Calculated properties

tetragonal SrCaFeO4 (space group I4mm) by r2SCAN+U => mean Bader basin volume (Sr) 15.6 Å³, mean Bader basin volume (Ca) 12.2 Å³, mean Bader basin volume (Fe) 6.5 Å³, mean Bader basin volume (O) 13.4 Å³
SrNbF6 (space group R-3m) by DFT (r2SCAN) => mean Bader basin volume (Sr) 17.9 Å³, mean Bader basin volume (Nb) 10.6 Å³, mean Bader basin volume (F) 17.6 Å³
Ca3SnBi4 (space group Pmn21) by r2SCAN+rVV10 => mean Bader basin volume (Ca) 15.5 Å³, mean Bader basin volume (Sn) 31.9 Å³, mean Bader basin volume (Bi) 40.9 Å³
rhombohedral PtSe2 (space group R-3m) by r2SCAN+rVV10 => mean Bader basin volume (Pt) 17.6 Å³, mean Bader basin volume (Se) 25.2 Å³
orthorhombic Cs5Am2S4AtCl8 (space group Immm) by r2SCAN+rVV10 => mean Bader basin volume (Cs) 38.1 Å³, mean Bader basin volume (Am) 18.2 Å³, mean Bader basin volume (S) 28.3 Å³, mean Bader basin volume (At) 64.9 Å³, mean Bader basin volume (Cl) 33.4 Å³
Ac2NiSnO6 (space group P21/c) by r2SCAN+U => mean Bader basin volume (Ni) 8.7 Å³, mean Bader basin volume (Ac) 20.5 Å³, mean Bader basin volume (Sn) 9.4 Å³, mean Bader basin volume (O) 12.7 Å³
tetragonal Mg2PtAu (space group P4/mmm) by DFT (r2SCAN) => mean Bader basin volume (Mg) 5.4 Å³, mean Bader basin volume (Pt) 27.6 Å³, mean Bader basin volume (Au) 27.5 Å³
monoclinic Y3Pt7Ga4 (space group C2/m) by DFT (r2SCAN) => mean Bader basin volume (Y) 14.3 Å³, mean Bader basin volume (Pt) 21.8 Å³, mean Bader basin volume (Ga) 13.0 Å³
BaPd3In2 (space group Cmcm) by DFT (r2SCAN) => mean Bader basin volume (Ba) 28.8 Å³, mean Bader basin volume (Pd) 23.8 Å³, mean Bader basin volume (In) 20.1 Å³
triclinic Y3Fe2Ir4 (space group P-1) by DFT (r2SCAN) => mean Bader basin volume (Y) 14.1 Å³, mean Bader basin volume (Fe) 13.3 Å³, mean Bader basin volume (Ir) 22.0 Å³
orthorhombic YSc2RhPd2Sn3 (space group Amm2) by DFT (r2SCAN) => mean Bader basin volume (Y) 14.9 Å³, mean Bader basin volume (Sc) 11.7 Å³, mean Bader basin volume (Rh) 20.7 Å³, mean Bader basin volume (Pd) 24.9 Å³, mean Bader basin volume (Sn) 23.5 Å³
tetragonal MnCuAu4 (space group P4/mmm) by DFT (r2SCAN) => mean Bader basin volume (Mn) 10.7 Å³, mean Bader basin volume (Cu) 11.2 Å³, mean Bader basin volume (Au) 18.9 Å³
tetragonal Ti2NiIr2CuGa2 (space group P-4m2) by DFT (r2SCAN) => mean Bader basin volume (Ti) 9.1 Å³, mean Bader basin volume (Ni) 12.7 Å³, mean Bader basin volume (Ir) 21.3 Å³, mean Bader basin volume (Cu) 12.4 Å³, mean Bader basin volume (Ga) 12.1 Å³
rhombohedral CaY3Au4 (space group R-3m) by DFT (r2SCAN) => mean Bader basin volume (Ca) 13.5 Å³, mean Bader basin volume (Y) 15.6 Å³, mean Bader basin volume (Au) 31.1 Å³
tetragonal Ag2WS4 (space group P-42m) by r2SCAN+rVV10 => mean Bader basin volume (Ag) 22.2 Å³, mean Bader basin volume (W) 14.3 Å³, mean Bader basin volume (S) 29.9 Å³
HfRhAu (space group I4mm) by DFT (r2SCAN) => mean Bader basin volume (Hf) 12.5 Å³, mean Bader basin volume (Rh) 18.6 Å³, mean Bader basin volume (Au) 20.7 Å³
cubic Laves phase ScCo2 by DFT (r2SCAN) => mean Bader basin volume (Sc) 10.7 Å³, mean Bader basin volume (Co) 15.2 Å³
Th2AlSi2 (space group Immm) by DFT (r2SCAN) => mean Bader basin volume (Th) 24.3 Å³, mean Bader basin volume (Al) 15.6 Å³, mean Bader basin volume (Si) 23.7 Å³
monoclinic Y6GeBi2Te3 (space group C2/m) by r2SCAN+rVV10 => mean Bader basin volume (Y) 17.1 Å³, mean Bader basin volume (Ge) 37.1 Å³, mean Bader basin volume (Bi) 42.7 Å³, mean Bader basin volume (Te) 41.9 Å³
orthorhombic La5In2Te2 (space group Cmce) by r2SCAN+rVV10 => mean Bader basin volume (La) 27.2 Å³, mean Bader basin volume (In) 38.2 Å³, mean Bader basin volume (Te) 43.3 Å³
monoclinic Yb2Te4O11 (space group C2/c) by DFT (r2SCAN) => mean Bader basin volume (Yb) 11.8 Å³, mean Bader basin volume (Te) 17.3 Å³, mean Bader basin volume (O) 13.6 Å³
tetragonal ScNb2Si2 (space group P4/mbm) by DFT (r2SCAN) => mean Bader basin volume (Sc) 10.8 Å³, mean Bader basin volume (Nb) 17.1 Å³, mean Bader basin volume (Si) 18.6 Å³
CaLa2Cu3 (space group P4/mmm) by DFT (r2SCAN) => mean Bader basin volume (Ca) 15.4 Å³, mean Bader basin volume (La) 23.8 Å³, mean Bader basin volume (Cu) 26.2 Å³
tetragonal LaI2 (space group I4/mmm) by r2SCAN+rVV10 => mean Bader basin volume (La) 25.0 Å³, mean Bader basin volume (I) 41.7 Å³